Computed values

According to EAM (force field), Co2Pt2Ni7 [C2/m, monoclinic] (remark: without LO-TO splitting) has a highest zone-center phonon frequency of 300 cm-1.
At the PET-OMat-S (machine-learned potential) level, Ca2NiCuSn4 [Amm2, orthorhombic] (remark: without LO-TO splitting) shows a highest zone-center phonon frequency of 232 cm-1.
According to DFT-PBEsol, Sr2SnSb2 [P4/mbm] (remark: without LO-TO splitting) has a highest zone-center phonon frequency of 153 cm-1.
At the DFT-PBEsol level, CaGa3Al [I4mm, tetragonal] (remark: without LO-TO splitting) shows a highest zone-center phonon frequency of 355 cm-1.
According to SevenNet-l3i5 (machine-learned potential), AuIn2SnBi [P3m1, trigonal] (remark: without LO-TO splitting) has a highest zone-center phonon frequency of 113 cm-1.
According to DFT-PBEsol, Pt4Cu [R-3m] (remark: without LO-TO splitting) has a highest zone-center phonon frequency of 245 cm-1.
According to PET-OMat-S+D3(BJ) (machine-learned potential), ScClI2 [C2/m] (remark: without LO-TO splitting) has a highest zone-center phonon frequency of 301 cm-1.
According to DFT-PBEsol, Au8Ag3Ga2 [Cmmm, orthorhombic] (remark: without LO-TO splitting) has a highest zone-center phonon frequency of 206 cm-1.
According to SevenNet-0 (machine-learned potential), CuBiSF2 [Cmcm, orthorhombic] (remark: without LO-TO splitting) has a highest zone-center phonon frequency of 404 cm-1.
According to DFT-PBEsol, BaNiGe [P4/nmm, tetragonal] (remark: without LO-TO splitting) has a highest zone-center phonon frequency of 253 cm-1.
At the DFT-PBEsol level, Pt2NiAg [P4/mmm, tetragonal] (remark: without LO-TO splitting) shows a highest zone-center phonon frequency of 250 cm-1.
At the DFT-PBEsol level, Ta2NbW5 [I4/mmm, tetragonal] (remark: without LO-TO splitting) shows a highest zone-center phonon frequency of 258 cm-1.
According to MACE-MPA-0 (machine-learned potential), Sr6SeTe5 [C2/m, monoclinic] (remark: without LO-TO splitting) has a highest zone-center phonon frequency of 141 cm-1.
At the SevenNet-0 (machine-learned potential) level, FeCo4Ni7 [P-1, triclinic] (remark: without LO-TO splitting) shows a highest zone-center phonon frequency of 306 cm-1.
At the DFT-PBEsol level, SrS3 [P-421m, tetragonal] (remark: without LO-TO splitting) shows a highest zone-center phonon frequency of 443 cm-1.
According to PET-OMAD-S (machine-learned potential), La2CuSi2 [C2/m, monoclinic] (remark: without LO-TO splitting) has a highest zone-center phonon frequency of 390 cm-1.
At the SevenNet-l3i5 (machine-learned potential) level, MgPb2S2Se [P-3m1, trigonal] (remark: without LO-TO splitting) shows a highest zone-center phonon frequency of 237 cm-1.
At the rVV10 level, ZrTeHI [R3m, rhombohedral] (remark: without LO-TO splitting) shows a highest zone-center phonon frequency of 881 cm-1.
At the DFT-PBEsol level, Li4SSe [P4/mmm, tetragonal] (remark: without LO-TO splitting) shows a highest zone-center phonon frequency of 486 cm-1.
At the DFT-PBEsol level, RbHgF2Br [P21/m] (remark: without LO-TO splitting) shows a highest zone-center phonon frequency of 403 cm-1.
At the DFT-PBEsol level, V2MoMn [Fm-3m, cubic] (remark: without LO-TO splitting) shows a highest zone-center phonon frequency of 293 cm-1.
According to DFT-PBEsol, V9W [P21/m] (remark: without LO-TO splitting) has a highest zone-center phonon frequency of 281 cm-1.
At the DFT-PBEsol level, Ba5Mg4In4 [C2/m, monoclinic] (remark: doubtful: it relaxed to a cell whose proportions differ from the given one's by over 8%; without LO-TO splitting) shows a highest zone-center phonon frequency of 206 cm-1.
According to SevenNet-0 (machine-learned potential), Mn2Fe [C2/m, monoclinic] (remark: without LO-TO splitting) has a highest zone-center phonon frequency of 291 cm-1.
At the PET-OMAD-S (machine-learned potential) level, CaAg4ZnGa2 [R-3m, rhombohedral] (remark: without LO-TO splitting) shows a highest zone-center phonon frequency of 211 cm-1.
According to rVV10, W2SeTe3 [Pm, monoclinic] (remark: without LO-TO splitting) has a highest zone-center phonon frequency of 262 cm-1.
At the DFT-PBEsol level, Mg2Hf2Ti [I4/mmm, tetragonal] (remark: without LO-TO splitting) shows a highest zone-center phonon frequency of 247 cm-1.
At the DFT-PBEsol level, In2Cu2Sn [C2/c, monoclinic] (remark: without LO-TO splitting) shows a highest zone-center phonon frequency of 217 cm-1.
According to PET-OMat-S (machine-learned potential), AgSn2As3 [Cc, monoclinic] (remark: without LO-TO splitting) has a highest zone-center phonon frequency of 211 cm-1.
According to PET-OMat-S (machine-learned potential), Pt4Cu3Al3 [P3m1, trigonal] (remark: without LO-TO splitting) has a highest zone-center phonon frequency of 339 cm-1.
According to DFT-PBEsol, MgHfAs2 [R3m, rhombohedral] (remark: without LO-TO splitting) has a highest zone-center phonon frequency of 235 cm-1.
According to DFT-PBEsol, CdZn2Te3 [Cmc21] (remark: without LO-TO splitting) has a highest zone-center phonon frequency of 183 cm-1.